## amorphous InGaZnO4 cooled from the melt at 3 K/ps, metal with a share of the trapped electrons at an O vacancy holding one H (charge -1; with two electrons trapped on metals)
HSE06 ΔSCF on r²SCAN geometries results
remark: not checked against measurements; a learned potential made the glass; without the cell's charged background, about 0.2 eV higher per unit of positive charge; most sites may ionize in a larger cell; some sites include a lasting rearrangement of the glass; most sites are probably less stable than at charge +1
core-level Ga 2p binding-energy shift (relative to its element's mean in the defect-free film, mean over 14 sites where that is Ga): -0.64 eV
core-level Ga 2p binding-energy shift (relative to its element's mean in the defect-free film, lowest of 14 sites where that is Ga): -1.01 eV
core-level Ga 2p binding-energy shift (relative to its element's mean in the defect-free film, highest of 14 sites where that is Ga): -0.34 eV